Simulation summary

* ordered ZrS1.5Te0.5 (space group P3m1): vdW-DF-C09 ΔH_f -1.66 eV atom⁻¹
* BeCu2GeSeS3 (space group Cm): r²SCAN ΔH_f -0.56 eV atom⁻¹
* Na4AuIBrCl (space group P2/m): DFT-LDA ΔH_f -1.29 eV atom⁻¹
* YbRu2P2 (space group I4/mmm): HSE ΔH_f -1.10 eV atom⁻¹
* Mg3Au2Ag (space group P4/mmm): HSE ΔH_f -0.48 eV atom⁻¹
* Sr2ScAgO4 (space group P4/mmm): r²SCAN ΔH_f -2.72 eV atom⁻¹
* InAl3O6 (space group R-3): GGA-PBEsol ΔH_f -2.61 eV atom⁻¹
* La2Y2Sn2O (space group I4/mmm): SevenNet-l3i5 (machine-learned potential) ΔH_f -1.44 eV atom⁻¹